4H-SiC (P63mc), C on Si's site next to Sc on Si's site, 4H polytype, charge -1, on the Si site with 4 C at 1.88 to 1.89 Å, atom: C with 3 Si at 1.82 to 1.83 Å and 1 Sc at 2.12 Å, 2.1 Å from the defect
functional: r2SCAN
QTAIM atomic charge of C in the ground state: -2.65 e
Δq_Bader(C) relative to the pristine bulk: 0.08 e

hydroxylated m-ZrO2(-111) at a bridging OH coverage of 4.5 nm⁻², C atom (bonded to 2 H, C and Ru) of intact adsorbed RuCpEt(CO)2, at a coverage of 0.75/nm²
functional: r2SCAN on r2SCAN+rVV10 geometries
Q_Bader of C (ground state): -0.06 e
Bader charge of C with the core hole (hole charge included): -1.03 e
increase in the adsorbate's Bader electron population with the core hole (an overestimate of the charge transfer): 0.07

bare Ru(0001), C atom (bonded to 4 C; C-C 1.52 to 1.55 Å) of intact adsorbed 2,2,6,6-tetramethyl-3,5-heptanedione (enol), coverage 0.63 per nm²
functional: r2SCAN on r2SCAN+rVV10 geometries
Q_Bader of C (ground state): 0.09 e
Bader charge of C with the core hole (hole charge included): -0.96 e
increase in the adsorbate's Bader electron population with the core hole (an overestimate of the charge transfer): 0.61

hydroxylated β-Ga2O3(010), with 5.8 terminal OH and 5.8 bridging OH per nm², C atom (in C5H7O2; bonded to 3 H and C; 2.8 Å above the adsorbate-free surface's top heavy atom) of reacted acetylacetone (enol) (split into C5H7O2 (on Ga) and H (on O)), coverage 0.73 per nm²
functional: r2SCAN on r2SCAN+rVV10 geometries
remark: other products may be lower
Q_Bader of C (ground state): -0.01 e
Bader charge of C with the core hole (hole charge included): -1.12 e
increase in the adsorbate's Bader electron population with the core hole (an overestimate of the charge transfer): 0.10

α-cristobalite SiO2(101) with 2.4 OSiMe3 and 2.4 OH per nm², C atom (in a molecule with no bond to the surface; bonded to 3 C) of intact adsorbed benzaldehyde, coverage 0.61 per nm²
functional: r2SCAN on r2SCAN+rVV10 geometries
remark: one of several forms of this termination; at best metastable, as a reacted form is lower
Q_Bader of C (ground state): -0.13 e
Bader charge of C with the core hole (hole charge included): -1.25 e
increase in the adsorbate's Bader electron population with the core hole (an overestimate of the charge transfer): 0.08

amorphous HfO2 surface at a coverage of 6.7 OH per nm², C atom (bonded to 3 H and F) of intact adsorbed CH3F, at a coverage of 0.84/nm²
functional: r2SCAN on r2SCAN+rVV10 geometries
remark: one small patch, and a learned potential made the glass; less sure, as electrons probably drifted into a level that the hole pulls down
Bader charge of C with the core hole (hole charge included): -0.51 e
increase in the adsorbate's Bader electron population with the core hole (an overestimate of the charge transfer): 0.15

fluorinated wurtzite ZnO(10-10), with 11.9 F per nm², C atom (bonded to 3 H and N; one of 2 alike) of intact adsorbed SiMe3(NMe2), coverage 0.75 per nm²
functional: r2SCAN on r2SCAN+rVV10 geometries
remark: the surface is metastable, as it has a lower form; a bond of the surface opens
Q_Bader of C (ground state): 0.23 e
Bader charge of C with the core hole (hole charge included): -0.82 e
increase in the adsorbate's Bader electron population with the core hole (an overestimate of the charge transfer): 0.11
max–min spread in initial-state C 1s chemical shifts among like atoms: 0.19 eV

(2×1)-reconstructed Si(100) surface with each dimer atom capped by one F, C atom (bonded to 3 H and Al; one of 2 alike) of intact adsorbed AlMe2Cl, at a coverage of 0.85/nm²
functional: r2SCAN on r2SCAN+rVV10 geometries
remark: at best metastable, as a reacted form is lower
Q_Bader of C (ground state): -0.74 e
Bader charge of C with the core hole (hole charge included): -1.39 e
increase in the adsorbate's Bader electron population with the core hole (an overestimate of the charge transfer): 0.09
max–min spread in initial-state C 1s chemical shifts among like atoms: 0.16 eV

amorphous Al2O3 surface at a coverage of 7.2 OH per nm², C atom (bonded to 2 H, O and C; one of 4 alike) of intact adsorbed Hf(OEt)4, at a coverage of 0.45/nm²
functional: r2SCAN on r2SCAN+rVV10 geometries
remark: one small patch, and a learned potential made the glass; the surface is metastable, as it has a lower form; a bond of the surface opens
Q_Bader of C (ground state): 0.61 e
Bader charge of C with the core hole (hole charge included): -0.51 e
increase in the adsorbate's Bader electron population with the core hole (an overestimate of the charge transfer): 0.09
max–min spread in initial-state C 1s chemical shifts among like atoms: 0.16 eV

O-covered W(110) (0.50 ML, threefold sites, 2×1), C atom (in C3H9Si; bonded to 3 H and Si; one of 3 alike) of the adsorbed product of the step SiMe3(NMe2) → SiMe3* + NMe2*, at a coverage of 0.88/nm²
functional: r2SCAN on r2SCAN+rVV10 geometries
remark: the product may have lower forms; the hole is probably overscreened in this small cell
Bader charge of C with the core hole (hole charge included): -1.41 e
increase in the adsorbate's Bader electron population with the core hole (an overestimate of the charge transfer): 0.30

clean (100) facet of the cubic polymorph of TaN (distorted structure), C atom (bonded to 3 H and Al) of intact adsorbed AlMe2(OiPr), at a coverage of 0.65/nm²
functional: r2SCAN on r2SCAN+rVV10 geometries
remark: the thin slab distorts; the surface is metastable, as it has a lower form; the hole is probably overscreened in this small cell
Bader charge of C with the core hole (hole charge included): -1.39 e
increase in the adsorbate's Bader electron population with the core hole (an overestimate of the charge transfer): 0.40